At the r2SCAN level, H3 Hf3 I3 Se1 Te2 (space group Cm) (remark: doubtful: it includes the strain energy of another functional's geometry) shows an excess enthalpy over a mechanical mixture of R3m HfTeHI and R3m HfSeHI of 0.192 meV per atom.